First-principles data

CoFeMoSi (F-43m, no. 216) by HSE06 => theoretical E_g 0.00 eV
AuNTi3 (Pm-3m, no. 221) by HSE06 => theoretical E_g 0.00 eV